DFT results

At the DFT-PBEsol level, rhombohedral ordered ZnS$_{0.8}$Se$_{0.2}$ in R3m (external pressure of 3 GPa) shows an orientationally averaged effective hole mass (harmonic average) of 0.391 m₀.
According to PBE0, hexagonal WSTe in P$\bar{6}$m2 (remark: doubtful: the step to a band edge, which was taken from another method's bands, may not hold here) has a theoretical electronic band gap of 1.00 eV.